Simulation summary

We ran DFT (PBEsol) on a Pb-on-Ga substitution (site 3 of 4) in monoclinic Ga4Al3As7 [Cm, #8] (1 of 12 replaced) (remark: doubtful) and found that its net spin moment of the cell is 0.367 μB and its largest spin moment on one atom is 0.040 μB.
When a neutral Cu interstitial in α-CsHF2 [I4/mcm] (32-atom cell) is calculated with r2SCAN meta-GGA, the net spin moment of the cell is 1 μB and the largest spin moment on one atom is 0.552 μB.
When a Cr-on-Ni substitution in rhombohedral nickel oxide (NiO) [R-3m, #166] (1 of 14 replaced) is calculated with mBJ (remark: doubtful), the net spin moment of the cell is 2 μB.
When F substituting for O in anti-CdCl2-type Cs2O [R-3m] (under +2% of biaxial strain in the (0001) plane, 8.33% F) is calculated with DFT (PBEsol) (remark: doubtful: the moment doesn't fit the electron count, so bands are partly filled on this k-mesh), the net spin moment of the cell is 0.751 μB and the largest spin moment on one atom is 0.002 μB.
When a neutral Zn monovacancy in cubic Zn4SO3 [P-43m, #215] (supercell size: 32 atoms) is calculated with DFT (PBEsol) (remark: doubtful: the moment doesn't fit the electron count, so bands are partly filled on this k-mesh), the net spin moment of the cell is 1.561 μB and the largest spin moment on one atom is 0.190 μB.
When neutral interstitial O in monoclinic potassium tetrachloroferrate(III) (KFeCl4) [P2_1/c, #14] (supercell size: 24 atoms) is calculated with DFT-LDA, the net spin moment of the cell is 20 μB and the largest spin moment on one atom is 3.769 μB.
We ran BLYP+D3(BJ) on a Sn-on-Sb substitution in hexagonal sodium antimonide [P6_3/mmc, #194] (1 of 6 replaced) and found that its net spin moment of the cell is 0.972 μB and its largest spin moment on one atom is 0.401 μB.
When a neutral Na monovacancy in rhombohedral NaLaOSe [R3m, #160] (supercell size: 28 atoms) is calculated with DFT (PBE) (remark: doubtful: the moment doesn't fit the electron count, so bands are partly filled on this k-mesh), the net spin moment of the cell is 0.556 μB and the largest spin moment on one atom is 0.076 μB.
We ran r2SCAN+rVV10 on a neutral S monovacancy in orthorhombic Rb2MnS2 [Ibam, #72] (supercell size: 30 atoms) (remark: not the ground state) and found that its net spin moment of the cell is 30 μB and its largest spin moment on one atom is 4.237 μB.
When a N-on-O substitution (site 5 of 5) in orthorhombic Pb2HfSnO6 [Amm2, #38] (with 16.7% nitrogen) is calculated with WC, the net spin moment of the cell is 1 μB and the largest spin moment on one atom is 0.265 μB.
When a Ni-on-Fe substitution (site 2 of 2) in rhombohedral LaBiFe2O6 [R3, #146] (1 of 6 replaced) is calculated with r2SCAN meta-GGA, the net spin moment of the cell is 2 μB and the largest spin moment on one atom is 3.956 μB.
We ran DFT-LDA on a Te-on-Cl substitution in cubic cesium hexachloroplatinate (Cs2PtCl6) [Fm-3m, #225] (1 of 24 replaced) and found that its net spin moment of the cell is 1 μB and its largest spin moment on one atom is 0.442 μB.
When tetragonal Mg8O7N [P4/mmm, #123] (far configuration) is calculated with WC, the net spin moment of the cell is 2 μB and the largest spin moment on one atom is 0.549 μB.
We ran DFT-LDA on a neutral Se monovacancy in trigonal ZrSnS3Se [P3m1, #156] (supercell size: 24 atoms) (remark: doubtful: the moment doesn't fit the electron count, so bands are partly filled on this k-mesh) and found that its net spin moment of the cell is 1.042 μB and its largest spin moment on one atom is 0.295 μB.
When a Cd-on-Sc substitution in zinc-blende scandium nitride [F-43m, #216] (1 of 16 replaced) is calculated with DFT (PBE), the net spin moment of the cell is 0.999 μB and the largest spin moment on one atom is 0.095 μB.
We ran optB88-vdW on C substituting for N (next to 3 Cr and 3 W) in W2MoCrN4 [Cm] (1 in 12) (remark: doubtful) and found that its net spin moment of the cell is 2.745 μB.
We ran LAK on a Ga-on-Si substitution in ringwoodite (magnesium orthosilicate) (with 12.5% gallium) and found that its net spin moment of the cell is 1 μB and its largest spin moment on one atom is 0.090 μB.
When an Ag-on-Cd substitution in trigonal ordered Cd0.125Zn0.875S [P3m1, #156] (1 of 4 replaced) is calculated with DFT (PBE) (remark: doubtful: the moment doesn't fit the electron count, so bands are partly filled on this k-mesh), the net spin moment of the cell is 0.556 μB and the largest spin moment on one atom is 0.095 μB.
We ran DFT (PBE) on a neutral Hf monovacancy in tetragonal ordered Hf0.5Zr0.5O2 [P-4m2, #115] (supercell size: 24 atoms) and found that its net spin moment of the cell is 4 μB and its largest spin moment on one atom is 0.576 μB.
We ran DFT (PBE) on a Ti-on-In substitution in orthorhombic indium antimonide (InSb) [Cmc2_1, #36] (6.25% Ti-doped, under +3.6% (11-20) epitaxial strain) (remark: doubtful: the moment doesn't fit the electron count, so bands are partly filled on this k-mesh) and found that its net spin moment of the cell is 0.750 μB and its largest spin moment on one atom is 0.643 μB.
We ran DFT (PBE) on Fe substituting for Si (site 1 of 2) in alpha-Si3N4 [P31c] (1 in 12) and found that its net spin moment of the cell is 4 μB and its largest spin moment on one atom is 3.081 μB.
We ran DFT (PBEsol) on a neutral Ta-on-Ga antisite in Cd2GaTaP4 [Pmm2] (32-atom cell) (remark: doubtful) and found that its net spin moment of the cell is 0.360 μB and its largest spin moment on one atom is 0.041 μB.
We ran AM05 on Cd substituting for In (site 1 of 6) in In6PAs3Sb2 [P3m1] (1 in 18) (remark: doubtful) and found that its net spin moment of the cell is 0.003 μB and its largest spin moment on one atom is 0.000 μB.
When neutral interstitial Li in trigonal Sr2MgH6 [P-3m1, #164] (supercell size: 27 atoms) is calculated with DFT (PBEsol) (remark: doubtful), the net spin moment of the cell is 0.397 μB and the largest spin moment on one atom is 0.017 μB.